## tetragonal VPt₃Zn₂(110) slab (space group P4/mmm, #123), 7.8 Å thick film
r2SCAN meta-GGA results
surface energy per unit area: 2.12 J/m²

## orthorhombic Nb₂CN(110) slab (space group Cmc2₁, #36), 8.2 Å thick film
SevenNet-0 (machine-learned potential) results
surface energy per unit area: 1.80 J/m²

## tetragonal Hf₂FeIn(110) slab (space group P4/mmm, #123), 8.6 Å thick film
MACE-MPA-0 (machine-learned potential) results
surface energy per unit area: 1.38 J/m²

## cubic Rb₂OsF₆(110) slab (space group Fm3̄m, #225), 12.2 Å thick film
DFT (PBEsol) results
surface energy per unit area: 0.13 J/m²

## orthorhombic CsHO(100) slab (space group Pnma, #62), 4.4 Å thick film
r2SCAN meta-GGA results
surface energy per unit area: 0.20 J/m²

## tetragonal Y₅Sn₃(101) slab (space group I4/mcm, #140), 13.5 Å thick film
DFT (PBEsol) results
surface energy per unit area: 1.06 J/m²

## TiNb2Mo3 (space group Cmm2), (010) surface, 6.8 Å film
PET-MAD-S 1.6 (machine-learned potential) results
surface energy per unit area: 2.55 J/m²

## LaRhSi2 (space group Cmcm), (001) surface, 8.4 Å film
r2SCAN meta-GGA results
remark: doubtful: it includes the strain energy of another functional's geometry
surface energy per unit area: 1.28 J/m²

## rhombohedral Sc₃S₂(0001) slab (space group R3̄c, #167), 11.7 Å thick film
r2SCAN+D3(BJ) results
surface energy per unit area: 1.49 J/m²

## hexagonal La₃RhAl₃Sn₂(101̄0) slab (space group P6̄2m, #189), 19.3 Å thick film
SevenNet-0 (machine-learned potential) results
surface energy per unit area: 0.76 J/m²

## triclinic Cu₈GaAl₂(100) slab (space group P1̄, #2), 10.6 Å thick film
r2SCAN meta-GGA results
surface energy per unit area: 1.75 J/m²

## Mg4RhAu2Ag (space group R-3m), (11-20) surface, 9.1 Å film
r2SCAN meta-GGA results
surface energy per unit area: 1.07 J/m²

## MoSi2-type Au₂Al(101) slab, 15.6 Å thick film
vdW-DF results
remark: doubtful: it includes the strain energy of another functional's geometry
surface energy per unit area: 0.99 J/m²

## monoclinic Y₅S₆(010) slab (space group C2/m, #12), 17.3 Å thick film
r2SCAN meta-GGA results
surface energy per unit area: 1.49 J/m²

## monoclinic CdZnSSe(010) slab (space group Pm, #6), 14.1 Å thick film
DFT (PBEsol) results
surface energy per unit area: 0.32 J/m²

## orthorhombic Pt₃Si(001) slab, 5.5 Å thick film
HSE06 hybrid DFT results
remark: doubtful: it includes the strain energy of another functional's geometry
surface energy per unit area: 1.79 J/m²

## tetragonal Nb₃MoRu₂(110) slab (space group P4/mmm, #123), 9.0 Å thick film
PET-OMat-S (machine-learned potential) results
surface energy per unit area: 2.20 J/m²

## monoclinic MgCd₃S₃Se(010) slab (space group Cm, #8), 10.3 Å thick film
MS1 results
remark: doubtful: it includes the strain energy of another functional's geometry
surface energy per unit area: 0.41 J/m²

## tetragonal Au₄Cu₄In(100) slab (space group I4/m, #87), 12.1 Å thick film
HSE06 hybrid DFT results
remark: doubtful: it includes the strain energy of another functional's geometry
surface energy per unit area: 1.03 J/m²

## Ag4Cu3 (space group I4mm), (100) surface, 4.2 Å film
r2SCAN+SOC results
remark: doubtful: it includes the strain energy of another functional's geometry
surface energy per unit area: 1.26 J/m²

## monoclinic Ag₂HgSnS₃Te(010) slab (space group Cm, #8), 12.3 Å thick film
r2SCAN+D3(BJ)-ATM+SOC results
remark: doubtful: it includes the strain energy of another functional's geometry
surface energy per unit area: 0.40 J/m²

## orthorhombic Ba₂CuO₃(100) slab (space group Immm, #71), 3.8 Å thick film
MS-PBEl results
remark: doubtful: it includes the strain energy of another functional's geometry
surface energy per unit area: 0.54 J/m²

## monoclinic KAuCl₄(001) slab (space group P2₁/c, #14), 12.0 Å thick film
DFT (PBEsol) results
surface energy per unit area: 0.11 J/m²

## V4GaGeC2 (space group P-6m2), (11-20) surface, 4.4 Å film
PET-MAD-S 1.6 (machine-learned potential) results
surface energy per unit area: 2.58 J/m²